| compound | space group | functional | shortest contact between layers [Å] |
|---|---|---|---|
| ZrAu2Te3 | #11 | r2SCAN+rVV10 | 3.77 |
| MoF4 | #1 | r2SCAN+U+rVV10 | 2.73 |
| IrCo3Te8 | #12 | r2SCAN+rVV10 | 3.52 |
| GaBaN | #51 | r2SCAN+rVV10 | 3.84 |
| ScMg2I6 | #12 | r2SCAN+rVV10 | 4.19 |
| CuAsSe2 | #62 | r2SCAN+rVV10 | 3.11 |
| UK2Br6 | #162 | r2SCAN+rVV10 | 3.92 |
| Ta2FeSe5 | #63 | r2SCAN+rVV10 | 3.66 |